{"compound": "α-quartz SiO₂", "space_group": "P3₂21", "system": "C_O-Fᵢ associate, charge 0, spin 1/2, about C1 symmetry, nucleus: O with 2 Si at 1.61 Å, 2.86 Å from the atom with the most spin", "method": "PBEsol on HSE06 geometries", "isotropic ¹⁷O hyperfine coupling a [MHz]": -2.79, "axial ¹⁷O hyperfine coupling b (A∥ = a + 2b) [MHz]": -3.71, "quadrupole coupling eQVzz/h of ¹⁷O [MHz]": -4.77, "net spin on the atom (in its Voronoi cell) [electrons]": 0.022}
{"compound": "monoclinic HfO₂", "space_group": "P2₁/c", "system": "Nᵢ-Nᵢ associate, charge -1, spin 1/2, about Ci symmetry, nucleus: O with 4 Hf at 2.13 to 2.24 Å, 3.97 Å from the atom with the most spin, mean of 2 alike", "method": "r2SCAN on HSE06 geometries", "remark": "in a test radical the isotropic part was over 25% off the all-electron value", "isotropic ¹⁷O hyperfine coupling a [MHz]": -3.70, "axial ¹⁷O hyperfine coupling b (A∥ = a + 2b) [MHz]": -1.29}